Computed values

Within r2SCAN+rVV10, stannite Cu2CdGeSe4 (I-42m) is found to have a bulk modulus of 67 GPa. Within r2SCAN+rVV10, the (221) surface plane of GaPtCu2 (P4/mmm) is found to have a surface energy of 1.69 J/m². Ga3P6N13 (R3m) was studied in r²SCAN, where its calculated band gap equals 3.84 eV. Cd2ZnTeSe2 (P3m1) was studied in r²SCAN, where its density equals 5.54 g/cm³, its energy above competing phases equals 72 meV/atom and its cohesive energy equals 2.48 eV/atom. Within r2SCAN+D4, Hf3Lu4S12 (C2/m) is found to have a density of 6.06 g/cm³ and an energy above competing phases of 45 meV/atom. Within r2SCAN+rVV10, IrNiSb2 (Pnnm) is found to have an energy of formation of -0.29 eV per atom. Re2MoAs7 (I4/mmm) was studied in r2SCAN+rVV10, where its calculated band gap equals 1.01 eV. Within HSE06 (on a learned potential's structures, which DFT didn't relax again where its forces were small, with any size correction from that potential's own relaxations, and in HSE06's lattice), 8H-SiC is found to have a migration barrier for interstitial Cu along the easiest path, by HSE06 of 1.66 eV. Within r²SCAN, Ru8Ba7O32 (P-4) is found to have a density of 4.74 g/cm³, an energy above competing phases of 28 meV/atom, a cohesive energy of 4.99 eV/atom and a states at Fermi level of 0.19 per eV per atom. BaB6C15N3 (R32) was studied in r²SCAN, where its volume equals 13.9 Å³ per atom. Within HSE, WCu3O6 (Pa-3) is found to have a calculated band gap of 3.51 eV. In experiments on Al2O3 (trigonal, R-3c), the bulk modulus is 253 GPa. Within r²SCAN, Al2O3 (P6_3/mmc) is found to have a bulk modulus of 235 GPa.